compound, case, method, remark, Ru-Ru bond length (min) [Å], longest Ru-Ru bond distance [Å], Ru–O bond length to the adsorbate [Å]
clean Ru(0001), "surface Ru atom (bonded to 9 Ru, and to O of the adsorbate; level with the adsorbate-free surface's top heavy atom) beside intact adsorbed MeCHO, areal coverage of 0.99 per square nanometer", r²SCAN+rVV10, "at best metastable, as a reacted form is lower", 2.59, 2.74, 2.14